Simulation summary

a free-standing (-201) film of 6 cation layers cut from β (C2/m) Ga2O3, indexed on a 12.2 × 3.0 × 5.8 Å cell, 2×1 cell, with 1 H2O taken up on each face per 45 Å² cell by LDA on r2SCAN+rVV10 geometries (remark: not checked against measurements) → energy relative to the bulk β (C2/m) phase and free H2O at 0 K 119.9 meV per cation